* Mg1 Sc1 Y2 (P4mm): PET-OMat-S (machine-learned potential) bulk elastic modulus 39 GPa
* Ca1 Co1 H6 Na1 (F-43m): PBEsol bulk elastic modulus 47 GPa
* ordered PbGe0.75Sn0.25 (P3m1): PBEsol bulk elastic modulus 38 GPa
* Ga1 S1 (Pnnm): PBEsol bulk elastic modulus 29 GPa [experiment: Ga1 S1 (P63/mmc): bulk modulus 37 GPa]